{"compound": "rhombohedral CsRbSn2O3", "space_group": "#166", "system": "+2.4% [1-100]/[0001] shear strain", "method": "MACE-MPA-0+D3(BJ) (machine-learned potential)", "E_strain [meV atom⁻¹]": 0.455, "shear stress [GPa]": 0.235}